First-principles data

Bi substituting for Te (site 1 of 3) in Pb8Se3Te5 in P2/m (1 in 10) was studied in r2SCAN meta-GGA, where its lattice constant a equals 9.037 Å, its lattice constant b equals 6.403 Å, its lattice constant c equals 10.13 Å, its mean distance from the doped site to its 6 nearest neighbours equals 3.224 Å and its change in volume per atom equals -0.073 %.

Within r2SCAN meta-GGA, the trigonal CoPdNi₄ (112̄0) surface in P3m1 (3.8 Å thick) is found to have a net moment of 0.93 μB per atom.

A neutral Pt vacancy (site 3 of 3) in Co3Pt5 in Cmmm (32-atom cell) was studied in r2SCAN meta-GGA, where its largest spin moment on one atom equals 2.294 μB.

Neutral Vac(Nb) (next to 1 Al and 13 Nb) in orthorhombic Nb₈Al in Fmmm (36 atoms per supercell) was studied in HSE06 hybrid DFT, where its density of states within about 0.4 eV of the Fermi level equals 0.840 states/eV per atom.